Within r²SCAN, amorphous Ga2O3 with one added Co atom (for q = +3, averaged over cells with only the lowest-energy site of each counted) (remark: this method missed its lab check; a learned potential made the glass) is found to have a nearest-neighbour distance from Co of 1.77 angstrom. Within r²SCAN, amorphous Si4O5N2 with one added Co atom (for q = +3, averaged over cells with only the lowest-energy site of each counted) (remark: this method missed its lab check; a learned potential made the glass; charge or spin leaves the guest in some cells) is found to have a nearest-neighbour distance from Co of 1.83 angstrom. an extra Co atom in amorphous SiO2 of low density (charge +1, mean over cells' lowest sites) was studied in r²SCAN (remark: this method missed its lab check; the glass is a bond-switching model), where its nearest-neighbour distance from Co equals 2.04 angstrom. an extra Co atom in amorphous SiOₓ with x = 1.75 (charge 0, mean over cells' lowest sites) was studied in r²SCAN (remark: this method missed its lab check; the glass is a bond-switching model), where its nearest-neighbour distance from Co equals 2.05 angstrom.